{"formula": "α-cristobalite SiO2(101) with 4.9 single silanols per nm²", "case": "reaction O-Hf(MeCp)2(OMe)* + H2O + H2O → O-Hf(MeCp)2(OH)* + MeOH + H2O (co-reactant's ligand exchange; following O-H* + Hf(MeCp)2Me(OMe) → O-Hf(MeCp)2(OMe)* + CH4; the grafted Hf is bonded to one O of the surface), 1.63 nm² cell", "xc": "transition-state theory on r²SCAN+rVV10", "remark": "this method missed its lab check on barriers; a higher saddle may lie on the way; the products lie above the transition state", "log10 k_ads→TS (k in s⁻¹) at 100 °C": 1.3, "log10 k_ads→TS (k in s⁻¹) at 200 °C": 3.4, "log10 k_ads→TS (k in s⁻¹) at 300 °C": 4.7, "log10 k_ads→TS (k in s⁻¹) at 400 °C": 5.7}
{"formula": "H/Si(001)-(2×1) with rebonded SB-type steps", "case": "reaction SiCl4(g) + H* → SiCl3* + HCl(g) (exchange with a surface group; the two bonds swap partners) at a surface Si atom that is rebonded to a step, 4.73 nm² cell", "xc": "transition-state theory on rev-vdW-DF2//r²SCAN+rVV10", "remark": "not checked against measurements; a lower path may exist", "log10 k_ads→TS (k in s⁻¹) at 800 °C": 5.1, "log10 k_ads→TS (k in s⁻¹) at 1000 °C": 6.4}